{"formula": "copper molybdenum oxide (Cu₂MoO₄)", "sg": "Fd3̄m", "xc": "HSE06", "remark": "doubtful", "conduction-band effective mass [m0]": 1.78}